DFT results

formula, space group, system, method, remark, weakest principal component of the scandium-45 hyperfine interaction [MHz], principal ⁴⁵Sc hyperfine coupling constant (second largest in magnitude) [MHz], eigenvalue of the hyperfine matrix A(⁴⁵Sc) with the largest absolute value [MHz], core-polarization contribution to the ⁴⁵Sc isotropic hyperfine coupling constant [MHz]
4H-SiC, P63mc, "Cl on C's site next to Sc on Si's site, 4H polytype, charge +1, spin 1/2, on the quasi-cubic site of C and the quasi-cubic site of Si, about Cs symmetry, nucleus: Sc with 4 C at 2.06 to 2.36 Å and 1 Cl at 2.49 Å, part of the defect, 4.11 Å from the atom with the most spin", HSE06, transition-metal guests' couplings missed their lab check, -0.37, -0.38, 1.13, -0.28
HfZrO4, Pc, "F on O's site next to Sc on Hf's site, polar orthorhombic phase, Hf and Zr in alternate (001) planes, charge -1, spin 1/2, on the O site with 2 Hf and 1 Zr at a mean 2.11 Å, about C1 symmetry, nucleus: Sc with 6 O at 2.11 to 2.34 Å and 1 F at 2.13 Å, part of the defect, 3.97 Å from the atom with the most spin", HSE06, transition-metal guests' couplings missed their lab check, 0.20, 0.51, 1.16, -0.27